Compound & Case & Method & Remark & Result \\
\hline
CH3 adsorbed on Al-terminated θ-CuAl2(001) precovered with 9.6 Cl per nm² & 1.46 nm² cell & rev-vdW-DF2 & the surface itself rearranges; an adsorbed state may be short-lived; the layer has a lower arrangement that the search missed; may include a further rebuilding of the surface & adsorbate net charge from Bader charge analysis -0.65 e; change in surface work function after adsorption -0.06 eV; wavenumber of the stiffest harmonic adsorbate mode 3060 1/cm \\
V_O-2H complex in a-GaZnO with Ga:Zn = 2:1 & mean value over the sites & HISS + transition-state theory with r2SCAN prefactors & a learned potential made the glass; not checked against measurements & log10 hop frequency per second over the lowest barrier taking two H bonded to metals to H$_2$, charge 0, 100 °C -7.5; log10 hop frequency per second over the lowest barrier taking two H bonded to metals to H$_2$, charge 0, 250 °C -1.6; log10 hop frequency per second over the lowest barrier taking two H bonded to metals to H$_2$, charge 0, 400 °C 1.7 \\